Simulation summary

formula	space group	method	remark	result
Ba4Mg2CuAuSn4	Imm2, No. 44	r²SCAN+SOC	-	calculated VBM–CBM gap 0.00 eV
CdZn2SeTe2	P3m1, No. 156	DFT-PBEsol	without LO-TO splitting	maximum zone-center phonon frequency (no LO-TO splitting) 196 cm⁻¹